Computed values

Pb7S2Se2Te3 (space group R-3m) by DFT (PBEsol) → electron effective mass 0.12 m0
Li4GaBr5 (space group I4/m) by r2SCAN meta-GGA → electron effective mass 0.39 m0
NiGeF6 (space group R-3) by r2SCAN meta-GGA → electron effective mass 2.96 m0
In3Ga5Se5S3 (space group P3m1) by MGGAC → electron effective mass 0.85 m0
Ba2CaTe3 (space group P-3m1) by DFT (PBEsol) → electron effective mass 0.34 m0
Ag2ZnSiS2Se2 (space group C2) by r2SCAN meta-GGA → electron effective mass 0.18 m0
Ba2CdSe2F2 (space group P-4m2) by DFT (PBEsol) → electron effective mass 0.29 m0
BeAg2TiSe4 (space group I-42m) by MGGAC → electron effective mass 2.55 m0